PBEsol run on Mn1 O4 Ti1 (#31) (remark: not the ground state; doubtful) finished: harmonic average of the effective mass of holes over crystal directions = 5.417 m0